| Compound | Space group | Case | Functional | Remark | Result | experimental value |
|---|---|---|---|---|---|---|
| CuPt-ordered AsGa2Sb | - | (11-20) surface, t_film = 8.3 Å | PBEsol | - | E_vac − E_CBM 4.00 eV | - |
| monoclinic N6Sc5Y | P2/m, #10 | - | r2SCANh | - | theoretical widest band gap in the vicinity of the Fermi level 0.894 eV; theoretical occupied-unoccupied gap 0.894 eV | - |
| tetragonal zirconium titanate | I41/a, #88 | - | r2SCAN | - | formation energy -3.53 eV/atom | ZrTiO4 (Pbcn): formation enthalpy -2024.1 kJ/mol (298 K) |
| trigonal titania | P3121, #152 | (10-11) surface, t_film = 3.9 Å | SevenNet-l3i5 (machine-learned potential) | - | surface energy 0.56 J m-2 | TiO2 (rutile, P42/mnm): mean surface energy 2.2 J/m² (anhydrous surface) |
| GeSi3 | R3m | neutral Ge vacancy, under +1.5% of biaxial strain in the (0001) plane ({111} on the underlying cubic axes), 28-atom cell | HSE06 | doubtful | total magnetic moment per cell 0.500 μB; largest local magnetic moment (spin contribution) 0.159 μB | - |
| rock-salt lead(II) telluride | Fm-3m, #225 | (001) surface, t_film = 19.3 Å | PBE | - | E_vac − E_CBM 3.71 eV | PbTe (Fm-3m): electron affinity 4.7 eV |
| SnSi2Ge3 | P3m1 | neutral Sn vacancy, 24-atom cell | MS2 | - | near-Fermi-level density of states (DOS, window half-width ≈ 0.4 eV) 0.245 states/eV per atom | - |
| cubic calcium fluoride | Fm-3m, #225 | O atom occupying a F lattice site, site fraction 1/32 | PBEsol | - | substitutional energy 4.61 eV | - |